Computed values

Hg2ZnSnS4 (P-42m, #111) was studied in LDA (remark: doubtful: the cell and its end members may not have kept one structure), where its mixing enthalpy with respect to P-43m SnHg3S4 and P-43m SnZn3S4 equals -6.842 meV/atom.